Q: What does GGA-PBE give for Ta3SbO10 (Pm)?
A: The average Sb-site bond length (6 nearest neighbors) is 2.002 angstrom.

Q: What does GGA-PBEsol give for AgCu (P4/mmm) (+3% [001] uniaxial strain, lateral dimensions fixed)?
A: The density of states within about 0.2 eV of the Fermi energy is 0.282 states/eV per atom and the Fermi velocity averaged over the Fermi surface is 10.05 10⁵ m/s.

Task: estimate the GGA-PBEsol result for Al2GaPAs2 (Immm) (P = 2 GPa).
Answer: volume per atom 17 Å³ per atom

Task: estimate the PET-OMat-S (machine-learned potential) result for AlTaO4 (Cmc21) (+1.5% biaxial strain in the (001) plane, other dimensions held).
Answer: energy difference ΔE with respect to the unstrained lattice 6.440 meV/atom and average of the two in-plane principal stresses (tension taken as positive) 5.440 GPa